Computed values

Pd₄AuIn(100) surface (C2/m) (film thickness 16.8 Å) was studied in HISS (remark: doubtful: it includes the strain energy of another functional's geometry), where its surface formation energy equals 1.3 J m⁻².